First-principles data

1. rearranged form of hydroxylated hexagonal La2O3(0001), with OH, after replacing 2.5 OH per nm² by F, reaction OH(surface) + HF(g) → F(surface) + H2O(g), 1.20 nm² cell: rev-vdW-DF2//r2SCAN+rVV10 (remark: not checked against measurements) avg. reaction energy, zero to current coverage -0.87 eV, mean energy of reaction for raising the coverage from 0.8 per nm² to this value -0.86 eV
2. nickel monoaluminide (space group Pm3̄m, cubic), tantalum on the nickel site (TaNi): PBEsol (remark: not checked against measurements) ΔEf relative to the most stable Ta site (Ni-rich limit set by E_f = 0 for a native defect) 2.62 eV, ΔEf relative to the most stable Ta site (Al-rich limit set by E_f = 0 for a native defect) 0.63 eV, formation energy above that of the most favorable Ta site, for chemical potentials at the middle of their allowed range 1.63 eV
3. pristine (1̄11) facet of m-HfO₂, C atom (bonded to 2 H, C and Zn) of intact adsorbed ZnEt2, adsorbed at an areal density of 0.76/nm²: PBEsol ΔSCF on r2SCAN+rVV10 geometries (remark: not checked against measurements) core-level C 1s binding-energy shift (relative to C bonded to 2 H, C and Zn in gaseous ZnEt2) -0.63 eV
4. gas-phase reaction BMe3 + NH3 → BMe2(NH2) + CH4: CCSD(T)//PBE0-D3(BJ) (remark: not checked against measurements) reaction enthalpy at 298 K -128.4 kJ/mol
5. EtNH2 adsorbed on α-cristobalite SiO2(101) with 2.4 OSiMe3 and 2.4 OH per nm², molecularly adsorbed at 0.61 per nm²: rev-vdW-DF2//r2SCAN+rVV10 (remark: not checked against measurements; distant slab atoms move, so it may depend on the cell's size; one of several forms of this termination) Ead (negative values indicate attraction to the surface) -0.83 eV
6. the reaction SiClI* → SiI* + Cl* on Si-terminated IrSi(011) (axes b < a < c): r2SCAN+rVV10//rev-vdW-DF2 (remark: the same calculation in rev-vdW-DF2 missed its lab check) Ea from the adsorbed reactant 0.49 eV
7. a single Ru adatom at a close-packed step of Cu(100): transition-state theory on RPBE with r2SCAN+rVV10's prefactor (remark: the same calculation in r2SCAN+rVV10 missed its lab check on barriers; the adatom is metastable, as it's lower once it enters or rearranges the surface) per-path rate constant for interlayer hopping down the step at 25 °C 9.2e-09 s⁻¹, per-path rate constant for interlayer hopping down the step at 100 °C 0.00013 s⁻¹, per-path rate constant for interlayer hopping down the step at 250 °C 7.3 s⁻¹, per-path rate constant for interlayer hopping down the step at 400 °C 3100 s⁻¹
8. Pca2₁ ZrO₂ with 3.12% Ba on cation sites, compensated by vacancies on 1.56% of O sites, (001) film with εxx = εyy = +3% in the film plane, one Zr₃₁BaO₆₃ SQS supercell, homogeneous reversal via space group Pbcm, O atoms traversing the cation planes: r2SCAN+rVV10 mean distance moved by the anions relative to the cations 0.763 Å, effective charge per anion over the polarization reversal path -2.11 e
9. silicon (space group Fd3̄m, cubic), interstitial B at the perfect screw dislocation, Burgers vector 1/2⟨110⟩, line along ⟨110⟩, core structure: glide set, reconstructed with a double period, one defect per 15.4 Å of line: HSE06 on r2SCAN geometries (remark: not checked against measurements) thermodynamically stable defect charge state at the core, midgap Fermi level -1 e, stable q (bulk site, EF − EV = Eg/2) 1 e, core-site defect level (+1/-1) above bulk Ev 0.31 eV, ε(+1/-1) − E_VBM in the bulk 0.89 eV
10. Sc/Ta-substituted CaTiO₃ in the perovskite structure (1 Ti-site Sc and 1 Ti-site Ta per 8 f.u.), most stable configuration found, fully relaxed, P1 symmetry, pseudocubic a ≤ b ≤ c, clamped single-domain values at 0 K: PBEsol (remark: the same calculation in r2SCAN+rVV10 missed its lab check; the cell is polar, so this may be a frozen ferroelectric's response; r2SCAN+rVV10 overestimates undoped CaTiO3's permittivity) lowest principal static dielectric constant 95.4, median eigenvalue of the static permittivity tensor εs 188, largest principal static dielectric constant 291
11. thermal ALD of Ir on Ir(111) from IrCl3, then HCHO, doses: 10 Pa for 2 s then 100 Pa for 10 s, with 5 s purges: a mean-field microkinetic model on optB88-vdW//rev-vdW-DF2 (worse than guessing on published processes) (remark: this model missed its lab check; self-limited growth) net Ir GPC at 100 °C 0.51 atoms/nm², net Ir GPC at 200 °C 3.7 atoms/nm²
12. gas-phase reaction Al(OiPr)3 + HF → AlF(OiPr)2 + iPrOH: PBE0-D3(BJ) (remark: not checked against measurements) reaction enthalpy at 298 K -41.7 kJ/mol, ΔS of reaction at T = 298 K and p = 1 bar 54 J/(mol K)
13. free-standing 2H-WSe₂ monolayer with Sb at the W site: r2SCAN+rVV10 (remark: such values missed their lab check) (-2/-1) thermodynamic transition level above the valence band edge 2.10 eV, (-2/-1) thermodynamic transition level below the conduction band edge -0.40 eV, absolute (-1/-2) transition level (vacuum level = 0) -3.24 eV
14. amorphous TiO2 with 4.1 OH per nm², reaction O-H* + RuCpEt(CO)2 → O-Ru(C5H5)(CO)2* + C2H6 (RuCpEt(CO)2 = dicarbonyl(cyclopentadienyl)(ethyl)ruthenium), 1.46 nm² cell: r2SCAN+rVV10 (remark: one patch of a glass that a learned potential made) Ru-O distance of the bond formed in the reaction, in the product geometry 2.03 Å
15. 4-atom Au cluster on the bare α-Al₂O₃(0001) surface, unreacted with the surface: rev-vdW-DF2 (remark: the same calculation in r2SCAN+rVV10 missed its lab check; the flat form isn't level) energy of the heaped or upright form less the flat-lying form 0.17 eV
16. amorphous multicomponent oxide with In, Ga and Zn cations in a mole ratio of 4:1:1, O atom (bonded to 1 In and 2 Ga at 1.84 to 2.22 Å), quenched, defect-free, sample ID 2: r²SCAN (remark: such values missed their lab check; a learned potential made the glass) ¹⁷O QCC (C_Q) 4.18 MHz, asymmetry parameter η of the electric field gradient tensor 0.80
17. amorphous In-Ga mixed oxide with a molar In-to-Ga ratio of 1:5, O vacancy holding one H (charge 0; as H on metal; the missing O was bonded to 1 In and 3 Ga; nearest metals Ga at 1.9 Å, Ga at 2.1 Å, In at 2.3 Å, Ga at 2.3 Å and In at 3.5 Å): HSE06 on r2SCAN geometries (remark: not checked against measurements; a learned potential made the glass; it may ionize in a larger cell; this form is never the stable one in HSE06) RMS field spread σB of the whole In, Ga and H EPR hyperfine pattern about its center of gravity 133.3 mT, overall ESR hyperfine broadening from In, Ga and H nuclei (standard deviation σ, single dominant nucleus excluded) 11.1 mT, PR_spin (fraction of cell, ≈180 atoms) 0.024
18. reaction Mo((CH3)3CN)2Cl* → Mo((CH3)3CN)Cl* + (CH3)3CN* on Mo(110): RPBE//rev-vdW-DF2 (remark: the saddle has no imaginary mode on a rigid slab) Ea from the adsorbed reactant 0.57 eV
19. the aqueous cleavage of the Si-N bond of SiCl(OH)2-NHSiH3 (a cluster model of nitride with leftover Cl) by HF with H3O⁺, 3 further explicit waters, etchant at 1 mol/L, its parts already together, associative path: ωB97M-V/SMD//B3LYP-D4 (remark: this method missed its lab check; ωB97M-V's Si-N barriers are far below those from measured etch rates) maximum Gibbs energy rise from the reactants or any minimum to a later transition state at 25 °C 44.4 kJ/mol, log₁₀(k_TST/s⁻¹) per bond (25 °C, [preassociated etchant] = 1 M) 5.0
20. reaction MoBr* → Mo* + Br* on Si-terminated tetragonal MoSi2(112) precovered with 7.3 Si per nm², 1.24 nm² surface supercell: RPBE//rev-vdW-DF2 (remark: this method puts whole depositions too far uphill; the surface itself rearranges; the layer rearranges into a lower form than its reference; the search may have missed a lower arrangement of the layer) surface reaction energy ΔE, each adsorbate in its own cell 0.04 eV
21. O_i defect in amorphous In-Ga-Zn oxide, cation ratio In:Ga:Zn = 3:2:1, at the position where it settles into a peroxide moiety at charge 0, one O bridging In atoms at 2.12 and 2.18 Å, the other bridging In atoms at 2.19 and 2.25 Å: HISS (remark: a learned potential made the glass; not checked against measurements, and a related check on crystals missed; one site in one model) (-2/0) thermodynamic transition level below the conduction band edge 1.04 eV, (-2/0) thermodynamic transition level above the valence band edge 2.28 eV
22. TiN(100) (clean surface), inhibitor layer of 1-octanethiol (bound by OctSH → C8H17S* + ½ H2), 1.78 nm² surface unit cell: optB88-vdW//r2SCAN+rVV10 (remark: r2SCAN+rVV10 missed its lab check on layers' densities and losses) reaction energy per newly adsorbed molecule as the surface density rises from 3.9 to 4.5 molecules/nm² -2.05 eV, reaction energy per newly adsorbed molecule as the surface density rises from 4.5 to 5 molecules/nm² -2.05 eV
23. anatase TiO₂ supercell of 16 formula units with 1 Ti replaced by Al and 1 H added interstitially, most stable configuration found, fully relaxed cell, P1 symmetry: PBEsol (remark: not checked against measurements) lowest optical phonon frequency at q = 0 (49-atom cell, no non-analytic correction) 72 cm-1, highest Γ-point optical phonon frequency (49-atom cell, without LO-TO splitting) 3397 cm-1
24. InP (space group F-43m), Frank partial of interstitial type, Burgers vector 1/3⟨111⟩, line along ⟨110⟩, fault plane (111), lowest core structure found, dipole array with cores 21 Å apart: r²SCAN (remark: the same calculation in HSE06 missed its lab check; the cell has little or no gap, so it may not be converged) highest occupied level relative to the bulk VBM, over both cores (bulk band gap 1.03 eV) 0.79 eV, lowest empty electronic level of the two cores, referenced to the bulk Ev (Eg,bulk = 1.03 eV) 0.85 eV